Simulation summary

crystal & case & theory & remark & result \\
\hline
gaseous SiCl2(NH2Me) & - & PBE0-D3(BJ) & - & dipole moment 5.86 D; HOMO energy -6.38 eV; calculated HOMO-LUMO gap 5.55 eV; zero-point energy 187.4 kJ/mol; standard entropy at 298 K 367 J/(mol K); harmonic wavenumber of the strongest infrared band 436 cm-1 \\
organosilica glass (SiCOH) with equimolar CH3 and Si (model composition Si$_{22}$C$_{22}$O$_{33}$H$_{66}$) & reaction Si-CH3 + H2 → Si-H + CH4 of one molecule with one Si-CH3 bond, at the bond with the most stable TS found & rev-vdW-DF2 on r2SCAN+rVV10 geometries & barely checked against measurements; the glass is a bond-switching model; probably about 0.2 eV too low, to judge by coupled cluster on molecules & activation barrier (from the molecule's lowest state beside the bond) 2.83 eV \\
interstitial H near the interface of GeO2 on Ge(001) & 3.7 Å into the amorphous GeO2 from interface 1, bonded to 1 O at charge +1, bonded to 1 O at charge -1, Fermi level at the VBM of Ge, against H2 molecules & HISS & one site in one model; not checked against measurements & formation energy (charge +1) 0.01 eV \\
a-In–Ga–Zn–O with cation ratio In:Ga:Zn = 3:2:1 & Zn atom (neighbours O at 1.93, 1.99, 2.01 and 2.12 Å; H at 1.68 Å; nearest metal In at 3.06 Å; 1.68 Å from the defect) at interstitial H (charge 0; as H on metal; nearest metals Zn at 1.7 Å, Ga at 2.5 Å, In at 2.8 Å, Ga at 2.9 Å and In at 2.9 Å) & HSE06 on r2SCAN geometries & a learned potential made the glass; the isotropic part lacks core polarization; this form is never the stable one in HSE06 & isotropic ⁶⁷Zn hyperfine coupling -63.5 MHz; principal ⁶⁷Zn hyperfine value (smallest in size) -42.2 MHz; principal ⁶⁷Zn hyperfine value (middle in size) -63.8 MHz; principal ⁶⁷Zn hyperfine value (largest in size) -84.5 MHz \\
zircon-type ZrSiO$_{4}$ & substitutional Al on the Si site & HSE & the host's gap may be too narrow; not checked against measurements & transition level above valence band (0/-1) 0.62 eV; transition level below conduction band (0/-1) 5.83 eV \\
a-In–Ga–Zn–O with cation ratio In:Ga:Zn = 4:2:3 & O atom (of a hydroxyl; neighbours In at 2.08 Å (which has 6 O), In at 2.18 Å (5 O), Zn at 2.27 Å (5 O); H at 1.010 Å; 1.01 Å from the defect) at interstitial H (charge +1; as a hydroxyl; nearest metals Zn at 2.5 Å, Zn at 2.5 Å, In at 2.5 Å, Ga at 2.8 Å and Ga at 2.8 Å) & LAK ΔSCF on r2SCAN geometries & a learned potential made the glass; without the cell's charged background, about 0.2 eV higher per unit of positive charge & core-level O 1s binding-energy shift (relative to its element's mean in the defect-free film) 0.87 eV \\
(0001) surface of β-Si$_{3}$N$_{4}$ bearing 6.0 NH$_{2}$ and 6.0 NH per square nanometer & band of the C-O stretch of CO bonded to Mo (the lower in wavenumber of 2 such; 4 modes per cell) at the reacting site after the step Mo(CO)6 → Mo(CO)5* + CO, 1.5 nm² supercell & rev-vdW-DF2 & such values missed their lab check in r2SCAN+rVV10; the product may have lower forms & harmonic wavenumber (intensity-weighted mean) 1958 cm-1 \\
a-In–Ga–Zn–O with cation ratio In:Ga:Zn = 1:1:2 & O atom (neighbours Ga at 1.84 Å (which has 4 O), Zn at 2.06 Å (5 O), Zn at 2.08 Å (5 O), Zn at 2.15 Å (4 O)), non-defective cell, melt-quench realization 3, spectrum broadened by 1 eV, photon energies calibrated using the experimental ZnO peak & r2SCAN with a full core hole & such values missed their lab check; a learned potential made the glass & onset of the O K-edge absorption (where the cross-section reaches 0.25 Mb) 532.10 eV; centroid of the O K-edge absorption (over 528 to 548 eV) 538.34 eV; peak energy of the O K-edge absorption (1st of 2 peaks) 535.9 eV; peak energy of the O K-edge absorption (2nd of 2 peaks) 540.2 eV \\
low-density amorphous InGaZnO$_{4}$ (5.24 g/cm³) & O atom (neighbours Ga at 1.81 Å (which has 4 O), Zn at 1.93 Å (4 O), In at 2.04 Å (5 O)), defect-free, melt-quenched sample 5 & r2SCAN ΔSCF & not checked against measurements; a learned potential made the glass & core-level O 1s binding-energy shift (relative to its element's mean in the defect-free film) -0.52 eV \\
Al in place of one Si atom in the top plane of the Si-terminated CoSi2(111) surface & - & BEEF-vdW on rescaled rev-vdW-DF2 geometries & the same calculation in rev-vdW-DF2 missed its lab check on pure metals; the thin clean slab is slightly more stable with its upper planes slid & substitution energy (Al taken from solid Al, Si returned to solid Si) 0.26 eV; segregation energy (from the like site 6.1 Å deep, negative if this site is favored) 0.16 eV \\
w-Zn$_{0.67}$Mg$_{0.33}$O with 4.17% Ce and 4.17% compensating vacancies on the cation sublattice & no applied stress, one SQS realization with cell contents Zn$_{28}$Mg$_{16}$Ce$_{2}$O$_{48}$ & r2SCAN+rVV10 & - & mean Born effective charge of Zn (perpendicular to c) 2.02 e; mean Born effective charge of Zn (along c) 2.05 e; mean Born effective charge of Mg (perpendicular to c) 1.89 e; mean Born effective charge of Mg (along c) 2.04 e; mean Born effective charge of Ce (perpendicular to c) 4.69 e; mean Born effective charge of Ce (along c) 4.78 e \\
clean TiN(100) surface & MoCl5 adsorbed on a full inhibitor layer of butylamine (bound by BuNH2 → C4H10N* + ½ H2; 5.6 per nm²), 1.78 nm² supercell, gas pressure 10 Pa & transition-state theory on rev-vdW-DF2//r2SCAN+rVV10 & not checked against measurements; the adsorbed precursor is ionized, so this holds only at about one per cell; with estimated vibrations & log10 of the equilibrium fractional coverage by the intact molecule, ignoring reactions (400 °C) -4.7 \\
interstitial H in amorphous In-Ga-Zn-O with an In:Ga:Zn atomic ratio of 3:1:1 & q = +1, O–H group with O–In = 2.27, 2.28, 2.62 Å and H···O = 2.93 Å to the next O & r²SCAN & a learned potential made the glass; this method's wavenumbers just missed their lab check & harmonic O-H stretch wavenumber 3678 cm-1; O-H bond length 0.972 Å; Bader charge of H 0.58 e \\
(21$\bar{3}$0) 180° domain wall in wurtzite ZnS & array of kinks spaced 2.5 cells apart on an IDB*, wall moves as the kinks move, +2% equibiaxial strain in the (0001) plane & r²SCAN & not checked against measurements & wall energy 148.9 mJ/m²; barrier for the whole wall to move one step 76.6 mJ/m²; change in polarization across the wall 121.1 μC/cm² \\
CrB-type tantalum monoboride & with b the longest axis and c the shortest & PBEsol + Boltzmann transport with electron-phonon scattering & the same calculation in r2SCAN missed its lab check on Hall coefficients for a constant mean free path & ordinary weak-field Hall coefficient at 295 K (negative if electron-like) (field along a) -5.18 ×10⁻¹⁰ m³/C; ordinary weak-field Hall coefficient at 295 K (negative if electron-like) (field along b) -3.08 ×10⁻¹⁰ m³/C; ordinary weak-field Hall coefficient at 295 K (negative if electron-like) (field along c) -7.97 ×10⁻¹⁰ m³/C; ordinary weak-field Hall coefficient at 295 K (negative if electron-like) (averaged over directions) -5.41 ×10⁻¹⁰ m³/C; phonon-limited Hall mobility at 295 K (from the means over directions) 65 cm²/(V s) \\
titanium silicate model compound Si(OH)$_{3}$-OTi(OH)$_{3}$ undergoing Si–O rupture through acidic hydrolysis with H$_{3}$O⁺ in aqueous medium & associative attack at 1 molar etchant, with 3 more water molecules included explicitly & LC-ωPBE-D3(BJ)/SMD//B3LYP-D4 & this method missed its lab check; the change with temperature is unreliable; the metal has fewer neighbors than in many solids, so may react far more easily than its film; the metal may hold too few waters; forms with a further bridge, which can be much lower, were left out & log10 of the Eyring rate per bond in s⁻¹ (80 °C, 1 mol/L of etchant) 0.8; log10 of the Eyring rate per bond in s⁻¹ (160 °C, 1 mol/L of etchant) 0.9 \\
Cu(OH)⁺ + OH⁻ channel in the electron-impact ion-pair dissociation of gas-phase Cu(OH)$_{2}$ & - & ωB97M-V//ωB97X-D3(BJ) & not checked against measurements & thermochemical threshold energy at 0 K 10.45 eV \\
2H AlCu$_{3}$ martensite & geometry optimized at the r²SCAN level, axis convention a < c < b & HSE & - & mean Fermi velocity 12.7 ×10⁵ m/s \\
the gas-phase abstraction Ru(cymene)(tmm) + OH → Ru(cyclo[C(C(CH3)2)CHCHC(CH3)CHCH])(tmm) + H2O & cymene: p-cymene, tmm: trimethylenemethane & ωB97X-D3(BJ) & - & activation entropy at 298 K and 1 bar (from separated reactants, doublet path) -149.8 J/(mol K); zero-point contribution to the activation enthalpy (from separated reactants, doublet path) -1.9 kJ/mol \\
wurtzite GaN with Mg on 25% of the cation sites and Ta on 12.5% of the cation sites & stress-free, one quasi-random Ga30Mg12Ta6N48 cell, uniform polarization reversal through the layered hexagonal structure & r2SCAN+rVV10 & - & volume per cation site (at the transition state) 22.79 Å³; c/a ratio (at the transition state) 1.312; calculated band gap (at the transition state) 1.6 eV \\
($\bar{1}$11) surface of monoclinic HfO$_{2}$, bare at first, after ligand exchange of 0.8 O per nm² at a ratio of 2 F per O & reaction O(surface) + F2(g) → 2 F(surface) + 1/2 O2(g), surface unit cell of 1.31 nm² & r2SCAN+rVV10 & not checked against measurements & mean reaction energy (from zero up to this coverage) -5.84 eV \\
gas-phase dissociative electron attachment e⁻ + Ge(CH2SiMe3)Cl3 → Ge(CH2SiMe3)Cl2⁻ + Cl & - & r2SCAN-D4//ωB97X-D3(BJ) & not checked against measurements & thermochemical threshold energy at 0 K 1.12 eV \\
an interstitial N2 molecule in amorphous In-Ga-Zn oxide (In:Ga:Zn = 5:1:6) & at a site beside a void where it rests at charge 0 as an N2 molecule, with N bonded to Zn at 2.43 Å, and N bonded to no metal, Fermi level at the conduction band minimum, against N2 gas & DD-PBE0 & a learned potential made the glass; not checked against measurements; without dispersion; one site in one model & formation energy (charge 0) 0.89 eV \\
tetragonal perovskite barium metatitanate & substitutional Cu on the Ba site, μ$_{i}$ = μ$_{i}$(pure element) for every species & HSE & the perfect host is probably unstable at 0 K; not checked against measurements & formation energy with Fermi level in mid gap 5.83 eV; most stable charge with Fermi level in mid gap 0.00 e; formation energy with Fermi level at valence band top (charge +1) 4.76 eV; formation energy with Fermi level at valence band top (charge 0) 5.83 eV; formation energy with Fermi level at valence band top (charge -1) 8.57 eV \\